Np2NSb in R-3m, (11-20) surface, 10.0 Å film
functional: LDA
remark: doubtful: the result may have an error that comes from the set-up or the analysis
largest spin moment on one atom: 3.006 μB

monoclinic CsK<sub>2</sub>InF<sub>4</sub> (cesium potassium indium fluoride) in Cm
functional: PBEsol
theoretical band gap: 3.0 eV

hexagonal V<sub>3</sub>AlC<sub>2</sub> (vanadium aluminum carbide) in P6<sub>3</sub>/mmc, neutral vanadium antisite on the Al site, 48-atom simulation cell, with respect to the elemental phases
functional: r²SCAN
formation energy: 1.1 eV

tetragonal intermetallic IrCoNi<sub>4</sub>Al<sub>6</sub> in I4mm
functional: vdW-DF-cx
density of states within about 0.4 eV of the Fermi level: 0.486 states/eV per atom

hexagonal C1 N2 Ta3 in P-6m2, O-for-C substitution (O<sub>C</sub>), 1 out of 8
functional: PBEsol
substitution energy: -4.0 eV

triclinic Hg4 S1 Se2 Te1 in P1
functional: r²SCAN
lattice constant a: 4.396 Å
lattice constant b: 7.599 Å
lattice constant c: 7.624 Å

rhombohedral Mg<sub>3</sub>Pd<sub>4</sub>Sb (magnesium palladium antimonide) in R-3m, neutral Mg vacancy defect (Vac<sub>Mg</sub>) (14-fold site), 32-atom supercell
functional: PBEsol
density of states within about 0.4 eV of the Fermi level: 0.364 states/eV per atom

hexagonal Y<sub>4</sub>ZnN<sub>3</sub> (yttrium zinc nitride) in P6<sub>3</sub>/mmc, neutral Y vacancy defect (Vac<sub>Y</sub>) (6-fold site), 48-atom supercell
functional: r2SCAN+D3(BJ)
density of states within about 0.4 eV of the Fermi level: 0.381 states/eV per atom

triclinic intermetallic Sn<sub>2</sub>HgBi<sub>2</sub> in P-1
functional: HSE12
theoretical band gap: 0.0 eV

TiNbW2Al12 in Pmmm, #47, neutral Va_W defect, 32-site supercell
functional: PBEsol
density of states within about 0.4 eV of the Fermi level: 0.290 states/eV per atom

rhombohedral C5 Mo1 Si2 Ti2 in R3m, Ga-for-Si substitution (Ga<sub>Si</sub>) (site 2 of 2), 1 out of 8
functional: MACE-MPA-0 (machine-learned potential)
substitution energy: 1.5 eV

monoclinic Ca<sub>2</sub>CdI<sub>6</sub> (calcium cadmium iodide) in C2/m, 2D slab, 1-layer
functional: r2SCAN+D3(BJ)
ionization potential: 6.9 eV